DFT results

Compound; System; Theory; Remark; Gallium-71 quadrupolar coupling C_Q [MHz]; Asymmetry ηQ of the quadrupole coupling tensor
InGaZnO4 quenched into the amorphous state at 270 K ps⁻¹; Ga atom (bonded to 4 O at 1.82 to 1.89 Å) (the lower in coupling of 2 such), quenched sample no. 8, free of defects; r2SCAN; "such values missed their lab check; a learned potential made the glass"; 12.1; 0.41